Task: estimate the PBE result for the (11-20) surface of YAlN2 (R3m) (3.4 Å film).
Answer: mean distance to the nearest neighbour 1.900 Å, distance between the film's outermost nuclei 1.947 Å and shortest distance between two atoms 1.819 Å

Task: estimate the PBE result for the (112̄0) surface plane of hcp elemental silver (P6₃/mmc) (7.3 Å film).
Answer: mean distance to the nearest neighbour 2.836 Å, distance between the film's outermost nuclei 5.648 Å and shortest distance between two atoms 2.824 Å

Q: What does PBE+D3(BJ) give for a nanosheet of trigonal SnSSe (P3m1) (2 layers)?
A: The mean distance to the nearest neighbour is 2.639 Å, the height between the outermost atoms is 9.093 Å and the mean spacing of the layers is 6.065 Å.

Q: What does PBE give for the (11-20) surface of YScO3 (P3m1) (7.1 Å film)?
A: The mean distance to the nearest neighbour is 2.070 Å, the distance between the film's outermost nuclei is 5.634 Å and the shortest distance between two atoms is 2.004 Å.

Q: What does PBEsol give for the (001) surface plane of tetragonal Pd₄Se (P4̄2₁c) (8.5 Å film)?
A: The mean distance to the nearest neighbour is 2.445 Å, the distance between the film's outermost nuclei is 6.943 Å and the shortest distance between two atoms is 2.419 Å.

Q: What does PBE+D3(BJ) give for a nanosheet of monoclinic SnTaS₃Se (Pm) (1 layer)?
A: The mean distance to the nearest neighbour is 2.492 Å, the height between the outermost atoms is 3.002 Å, the lattice constant a is 3.578 Å and the lattice constant b is 6.537 Å.

Task: estimate the PBE result for the (110) surface plane of monoclinic Sn₄Ni₃ (C2/m) (7.8 Å film).
Answer: mean distance to the nearest neighbour 2.558 Å, distance between the film's outermost nuclei 7.012 Å and shortest distance between two atoms 2.520 Å

Q: What does PBEsol give for the (112̄0) surface plane of rhombohedral Mg₂SSe (R3̄m) (5.6 Å film)?
A: The mean distance to the nearest neighbour is 2.577 Å, the distance between the film's outermost nuclei is 3.957 Å and the shortest distance between two atoms is 2.510 Å.

Task: estimate the PBEsol result for the (001) surface of RuNi2Cu2 (C2/m) (8.1 Å film).
Answer: mean distance to the nearest neighbour 2.444 Å, distance between the film's outermost nuclei 7.148 Å and shortest distance between two atoms 2.424 Å

Task: estimate the LDA result for the (010) surface of GaAl3As3Sb (Cm) (4.1 Å film).
Answer: mean distance to the nearest neighbour 2.412 Å, distance between the film's outermost nuclei 3.041 Å and shortest distance between two atoms 2.383 Å

Task: estimate the PBEsol result for the (001) surface plane of B20 nickel monosilicide (P2₁3) (8.9 Å film).
Answer: mean distance to the nearest neighbour 2.310 Å, distance between the film's outermost nuclei 7.634 Å and shortest distance between two atoms 2.256 Å

Q: What does PBEsol give for the (100) surface of Cu2Sb-type MnAlGe (P4/nmm) (7.7 Å film)?
A: The mean distance to the nearest neighbour is 2.478 Å, the distance between the film's outermost nuclei is 6.095 Å and the shortest distance between two atoms is 2.440 Å.